Computed values

bare platinum(111), reaction Hf(NMe2)4 → Hf(NMe2)3* + NMe2* (Hf(NMe2)4 = tetrakis(dimethylamido)hafnium) at a full inhibitor layer of acetylacetone (enol) (bound by Hacac → C5H7O2* + ½ H2; 2.4 per nm²), 1.67 nm² surface unit cell by r²SCAN+rVV10 (remark: not checked against measurements; other bonds change too; the inhibitors move aside, over an unknown barrier) -> reaction energy (from the separated reactants to the adsorbed products) -0.33 eV
carbon-bridged OSG (SiCOH) with bridging CH2:O = 1:3 (model Si32C16O48H32), reaction Si-O + HBr → Si-Br + H-O of one molecule with one Si-O bond, lowest-lying among such bonds considered by r²SCAN+rVV10 (remark: this method missed its lab check on reaction energies; the glass is a bond-switching model) -> reaction energy (from the free gas and the empty glass, negative if favourable) -0.02 eV
reaction MoH2(Cp)* → MoH(Cp)* + H* on Mo(321) by rev-vdW-DF2 (remark: this method puts whole depositions too far uphill) -> reaction energy (each species adsorbed separately) -0.13 eV
amorphous Si2N2O with 1.7 NH2, 3.4 OH and 3.4 NH per nm², reaction N-H* + Si3H8 → N-SiH(SiH3)2* + H2, 1.18 nm² cell by HSE06-D3(BJ)//r²SCAN+rVV10 (remark: not checked against measurements; its edge-sharing tetrahedra may be unusually reactive; one patch of a glass that a learned potential made; the slab has a lower form) -> reaction energy (from the separated reactants to the adsorbed products) -0.78 eV, reaction energy (from the separated reactants to the separated products) -0.74 eV, desorption energy of the gaseous product 0.04 eV
amorphous HfO2 with 6.7 OH per nm², reaction O-H* + Hf(MeCp)2Me2 → O-Hf(MeCp)2Me* + CH4 (Hf(MeCp)2Me2 = dimethylbis(methylcyclopentadienyl)hafnium) at a full inhibitor layer of butanethiol (bound by BuSH + OH* → C4H9S* + H2O; 3.3 per nm²), 1.19 nm² cell by optB88-vdW//r²SCAN+rVV10 (remark: not checked against measurements; a surface atom is drawn up, over an unknown barrier; one patch of a glass that a learned potential made) -> reaction energy (from the separated reactants to the adsorbed products) -0.78 eV, reaction energy (from the separated reactants to the separated products) -1.19 eV
acac* + N2H4* → Hacac* + NH2NH* on Ir(111), Hacac: acetylacetone (enol), acac: acetylacetonate by r²SCAN+rVV10//rev-vdW-DF2 (remark: not checked against measurements) -> reaction energy (each species adsorbed separately) -0.28 eV
a-SiO2 with an OH site density of 4.1 sites/nm², reaction [C4H12NSi]* + Ru(PhEt)(Et-chd) → [C4H12NSi]Ru(PhEt)* + Et-chd (Ru(PhEt)(Et-chd) = (1-ethyl-1,4-cyclohexadiene)(ethylbenzene)ruthenium) at a full inhibitor layer of bis(dimethylamino)dimethylsilane (bound by SiMe2(NMe2)2 + H* → SiC4H12N* + C2H7N; 2.1 per nm²), 1.45 nm² surface unit cell by r²SCAN+rVV10 (remark: not checked against measurements; one patch of a glass that a learned potential made; the separated products may be too high; the slab has a lower form) -> reaction energy (from the separated reactants to the separated products) 2.09 eV
Ge(111) with a full layer of Br, one on each top Ge atom, etch step (*Ge)2GeBr2 + HBr(g) → (*Ge)GeBr3 + *GeH (HBr breaking the Ge-Ge back bond; once the site has reacted with 1 Br2), surface unit cell of 1.25 nm² by rev-vdW-DF2//r²SCAN+rVV10 (remark: not checked against measurements; an adsorbed atom starts beneath the surface; includes the strain of a crowded layer; other bonds change too) -> reaction energy (from the separated reactants to the product) -1.72 eV
loss of F from Al(N(CH3)2)2F* to form Al(N(CH3)2)2* + F* on the IrAl(110) facet with a mixed aluminum–iridium top layer by rev-vdW-DF2 (remark: this method puts whole depositions too far uphill) -> reaction energy (each species adsorbed separately) 0.83 eV
BH3(a) → BH2(a) + H(a) on the Rh(111) facet by optB88-vdW//rev-vdW-DF2 (remark: not checked against measurements) -> reaction energy (each species adsorbed separately) -0.13 eV
cyclo[CH(O)CHCHCHCHCH]* + * → cyclo[CCH(O)CHCHCHCH]* + H* over Ru(10-11) by r²SCAN+rVV10//rev-vdW-DF2 (remark: not checked against measurements) -> reaction energy (each species adsorbed separately) 0.05 eV
bare copper(111), reaction BuSH → SH* + C4H9* (BuSH = butanethiol), 0.88 nm² surface unit cell by optB88-vdW//r²SCAN+rVV10 (remark: not checked against measurements) -> reaction energy (from the separated reactants to the adsorbed products, with the surface annealed) -0.78 eV